PBEsol ΔSCF on r²SCAN geometries gives the Mg_Zr–Cl_O center in monoclinic zirconium oxide (charge +3, on the O site with 3 Zr at 2.05 to 2.16 Å, atom: Cl with 2 O at 1.64 to 1.65 Å, 1 Mg at 2.44 Å and 4 Zr at 2.82 to 3.16 Å, part of the defect) (remark: such values missed their lab check, which had only other elements) a Cl 2p binding energy minus that of chlorine substituting for oxygen in charge state +1 of 4.18 eV.